DFT results

PBE0-D3(BJ) on r2SCAN+rVV10 geometries predicts that one NO molecule in Si27C18O45H54 supercell representing low-k OSG (SiCOH) with 2 terminal methyls per 3 Si (remark: not checked against measurements; the glass is a bond-switching model; the search can miss sites where the gas takes an electron or reacts; in some cells a structure isn't fully relaxed) has a solution energy E_sol at the lowest-energy site (gas-phase reference, negative = bound, median over 5 simulation cells) of -0.23 eV. rev-vdW-DF2 on r2SCAN+rVV10 geometries gives one CO molecule in amorphous SiO2 of low density (remark: not checked against measurements; the glass is a bond-switching model) a solution energy E_sol at the lowest-energy site (gas-phase reference, negative = bound, median over 5 simulation cells) of -0.27 eV.